Simulation summary

crystal & symmetry & functional & shear modulus μ [GPa] & Young's modulus E [GPa] \\
\hline
Li4Ca18Ni5Pd9N9 & Pmmm & DFT-r2SCAN & 34 & 88 \\